DFT results

| Formula | System | Functional | Remark | lg(D / cm² s⁻¹) at 100 °C for q = +2 | lg(D / cm² s⁻¹) at 200 °C for q = +2 | lg(D / cm² s⁻¹) at 300 °C for q = +2 | lg(D / cm² s⁻¹) at 400 °C for q = +2 |
|---|---|---|---|---|---|---|---|
| oxygen vacancy in amorphous InGaZnO4 | 168-atom sample no. 1 | HSE06 + transition-state theory with r²SCAN prefactors | a learned potential made the glass; not checked against measurements; the highest saddle's energy is only estimated | -22.8 | -18.2 | -15.3 | -13.2 |